Simulation summary

## wurtzite AlN (P63mc), Ni on Al's site, charge 0, spin 3/2, about C3v symmetry, nucleus: Ni with 4 N at 1.93 to 1.95 Å, part of the defect and with the most spin
r2SCAN on HSE06 geometries results
remark: transition-metal guests' couplings missed their lab check; much of the isotropic part may be the PAW potential's error; the orbital term is left out, and may be large
isotropic ⁶¹Ni hyperfine coupling a: 49.7 MHz